formula; space group; case; theory; remark; result
Nb; Im-3m; vacancy-mediated Co diffusion, replacing niobium, with a niobium-site vacancy as its partner; PBEsol on r²SCAN geometries; the same calculation in r2SCAN missed its lab check on differences between solutes; "activation energy of diffusion with equilibrium vacancies 4.15 eV; extrinsic diffusion activation energy (fixed vacancy concentration) 1.29 eV"
BaTiO3 crystallized in a perovskite lattice; -; (001) film at +1% biaxial strain, space group Amm2, pseudocubic axes a ≤ b, single domain at 0 K and fixed strain; PBEsol; "the same calculation in r2SCAN+rVV10 missed its lab check; a very soft mode makes the permittivity uncertain normal to the film; functionals disagree over twofold along one direction; the cell is polar, so this may be a frozen ferroelectric's response"; "mean static dielectric constant ε_0 340; zero-frequency dielectric constant for E ⊥ film plane 950; total (electronic + ionic) dielectric constant along a 36.6; b-axis static dielectric constant 36.6; zero-frequency relative permittivity for E ∥ c 950"
O interstitial in amorphous In-Ga-Zn-O (In:Ga:Zn = 3:1:1); -; at a site where it rests at charge 0 as a peroxide ion, with O bonded to Zn at 2.00 Å, In at 2.19 Å, In at 2.21 Å, and O bonded to In at 2.33 Å, In at 2.42 Å, Zn at 2.50 Å, In at 2.55 Å; DD-PBE0; "a learned potential made the glass; not checked against measurements, and a related check on crystals missed; a single hole may be bound too weakly; one site in one model"; "(0/-1) defect level below the bottom of the conduction band 0.92 eV; (-1/-2) defect level below the bottom of the conduction band 1.22 eV; (0/-1) defect level above the top of the valence band 1.98 eV; (-1/-2) defect level above the top of the valence band 1.68 eV"
peroxide O-O bond arising from self-trapping of holes (net charge +2) in amorphous In-Ga-Zn-O with [In]:[Ga]:[Zn] = 1:2:1; -; on atoms within a few Å of an O site at the top of the valence band, originally bonded to Ga at 1.78 Å, Zn at 1.96 Å, In at 2.02 Å, Fermi level at the conduction band minimum, against the perfect film; HSE06 (relaxed in HSE06); "a learned potential made the glass; not checked against measurements, and a related check on crystals missed; one site in one model; includes a lasting rearrangement of the glass"; charged-state formation energy (q = +2) 3.46 eV
Ga2O3 in the amorphous phase; -; "O atom (neighbours Ga at 1.92 Å (which has 4 O), Ga at 1.99 Å (5 O), Ga at 2.02 Å (5 O); 2.51 Å from the defect) at interstitial H (charge -1; as H on metal; nearest metals Ga at 1.7 Å, Ga at 1.8 Å, Ga at 2.6 Å, Ga at 3.2 Å and Ga at 3.4 Å)"; LAK ΔSCF on r²SCAN geometries; "not checked against measurements; a learned potential made the glass; usually not the lowest form at this charge; without the cell's charged background, about 0.2 eV higher per unit of positive charge"; O 1s core-level binding energy shift relative to the O average in the defect-free film -1.40 eV
clean (001)-oriented monoclinic HfO2 surface; -; "Cl atom (bonded to Hf of the surface; accepting an H bond from O) of reacted HCl (split into Cl (on Hf) and H (on O)), surface concentration Γ = 0.95 nm⁻²"; r²SCAN ΔSCF on r²SCAN+rVV10 geometries; "not checked against measurements; the surface is metastable, as it has a lower form; other products may be lower"; "Cl 2p3/2 core-level shift (CLS) from the line of Cl bound to H in gas-phase HCl -2.95 eV; initial-state contribution to the chlorine 2p3/2 chemical shift from chlorine bonded to hydrogen in HCl vapour -0.41 eV; screening term in ΔE_B(Cl 2p3/2) relative to H-bound Cl in HCl(g) -2.54 eV"
a-InGaZnO4 (cooling rate 3 K/ps); -; "O atom (neighbours In at 2.16 Å (which has 6 O), In at 2.18 Å (6 O), In at 2.19 Å (6 O); 3.76 Å from the defect) at an O vacancy (charge 0; the missing O was bonded to 2 Ga and 1 Zn; nearest metals Zn at 1.4 Å, Ga at 1.6 Å, Ga at 2.6 Å, Ga at 3.2 Å and Zn at 3.5 Å), 1 eV broadening applied, energy calibrant: measured ZnO peak"; r²SCAN with half a core hole; "not checked against measurements; a learned potential made the glass"; "absolute height of the 1st of 3 peaks in the oxygen K-edge absorption spectrum 1.21 Mb; peak absorption cross section at the oxygen K edge (2nd peak out of 3) 0.92 Mb; O K-edge XAS peak height (absolute cross section, 3rd of 3 peaks) 0.82 Mb"
AuAl2; Fm-3m; Al vacancy; RPBE + dilute-defect thermodynamics; not checked against measurements; low-T effective defect formation energy, E_f^eff, for the on-stoichiometry crystal 1.15 eV